First-principles data

1. Li2PdPt (P-3m1, no. 164): DFT (r2SCAN) volume 13.6 Å³/atom
2. BiCl3 (Cmcm, no. 63): r2SCAN+D4 density 5.15 g/cm³; vs lab value: BiCl3 (phase not stated): density 4.75 g/cm³ (298 K)
3. Zr3NbN4 (Pm-3m, no. 221): anisotropic Eliashberg theory in PBEsol superconducting temperature by anisotropic Eliashberg theory 18.4 K
4. MgSnS3 (R-3, no. 148): hybrid DFT (HSE06) calculated least direct gap 2.50 eV